Bi2GeO5(100)/Lu2WO6(100) stack | r2SCAN+rVV10 with HSE06 band edges | valence offset (film less substrate): 0.165 eV | conduction offset (film less substrate): -1.05 eV
ZnSnAs2(100)/BaSnO3(100) stack, coincidence cell 2 | r2SCAN+rVV10 with HSE06 band edges | valence offset (film less substrate): 2.43 eV | conduction offset (film less substrate): 0.484 eV
CdCN2(11-20)/GaAs(110) stack | r2SCAN+rVV10 with HSE06 band edges | valence offset (film less substrate): -1.31 eV | conduction offset (film less substrate): 0.984 eV
Cs2PbCl6(110)/Cu2SnS3(010) stack | r2SCAN+rVV10 with HSE06 band edges | valence offset (film less substrate): -1.55 eV | conduction offset (film less substrate): 0.272 eV
ZnO(10-10)/Ca2Pt3O8(0001) stack | r2SCAN+rVV10 with HSE06 band edges | valence offset (film less substrate): -0.0942 eV | conduction offset (film less substrate): -0.535 eV
NdOBr(001)/cubic SrZrO3(100) stack | r2SCAN+rVV10 with HSE06 band edges (remark: 4f levels left out) | valence offset (film less substrate): -1.96 eV | conduction offset (film less substrate): -1.31 eV
YCuS2(100)/AlGaAs2(001) [zincblende (100)] stack | r2SCAN+rVV10 with HSE06 band edges | valence offset (film less substrate): -1.11 eV | conduction offset (film less substrate): -0.209 eV
BaGeF6(10-10)/Bi12GeO20(100) stack | r2SCAN+rVV10 with HSE06 band edges | valence offset (film less substrate): -3.89 eV | conduction offset (film less substrate): 1.29 eV
Ge(100)/Mg3NF3(100) stack | r2SCAN+rVV10 with HSE06 band edges | valence offset (film less substrate): 3.75 eV | conduction offset (film less substrate): -1.06 eV
Ba3TiS5(001)/Si(100) stack | r2SCAN+rVV10 with HSE06 band edges | valence offset (film less substrate): -0.379 eV | conduction offset (film less substrate): 0.709 eV
BaBr2(100)/InP(110) stack | r2SCAN+rVV10 with HSE06 band edges | valence offset (film less substrate): -2.28 eV | conduction offset (film less substrate): 1.53 eV
F-43m GaN(110) on I4/mmm BaO2(001), fit 2 | r2SCAN+rVV10 with HSE06 band edges | valence offset (film less substrate): -0.0501 eV | conduction offset (film less substrate): -0.903 eV
I4/mcm Ba3SiO5(001) on P42/nmc ZrO2(001) | r2SCAN+rVV10 with HSE06 band edges | valence offset (film less substrate): 2.23 eV | conduction offset (film less substrate): 1.47 eV
Ba3P2O8(0001)/rhombohedral Al2O3(0001) stack | r2SCAN+rVV10 with HSE06 band edges | valence offset (film less substrate): 0.138 eV | conduction offset (film less substrate): -0.999 eV
Y2SiO5(10-1)/BaZnOS(110) stack | r2SCAN+rVV10 with HSE06 band edges | valence offset (film less substrate): -1.57 eV | conduction offset (film less substrate): 1.62 eV
Ag2BaS2(0001)/HfO2(010) (Pbca) stack | r2SCAN+rVV10 with HSE06 band edges | valence offset (film less substrate): 2.75 eV | conduction offset (film less substrate): -1.28 eV
Ge3N4(10-10)/AlInP2(100) [zincblende (110)] stack | r2SCAN+rVV10 with HSE06 band edges | valence offset (film less substrate): -1.42 eV | conduction offset (film less substrate): 0.219 eV
Ba2ZnN2(001)/tetragonal BaTiO3(100) stack, coincidence cell 4 | r2SCAN+rVV10 with HSE06 band edges | valence offset (film less substrate): 2.85 eV | conduction offset (film less substrate): 0.750 eV
ZnGa2O4(100)/Sr3P4(110) stack | r2SCAN+rVV10 with HSE06 band edges | valence offset (film less substrate): -3.61 eV | conduction offset (film less substrate): -0.696 eV
cubic ZnS(100)/Bi2GeO5(110) stack, coincidence cell 3 | r2SCAN+rVV10 with HSE06 band edges | valence offset (film less substrate): 1.11 eV | conduction offset (film less substrate): 0.985 eV
BaCu2Se2(001)/ZnTe(110) stack | r2SCAN+rVV10 with HSE06 band edges | valence offset (film less substrate): 0.446 eV | conduction offset (film less substrate): 0.102 eV
F-43m InSb(110) on Fddd Sc2S3(001) | r2SCAN+rVV10 with HSE06 band edges | valence offset (film less substrate): 1.38 eV | conduction offset (film less substrate): -0.467 eV
P-3m1 SnS2(0001) on Fdd2 PdF4(110) | r2SCAN+rVV10 with HSE06 band edges | valence offset (film less substrate): 1.19 eV | conduction offset (film less substrate): 0.516 eV
R-3 La4Ti3O12(01-12) on Fd-3m Si(110), fit 2 | r2SCAN+rVV10 with HSE06 band edges | valence offset (film less substrate): -3.00 eV | conduction offset (film less substrate): 0.375 eV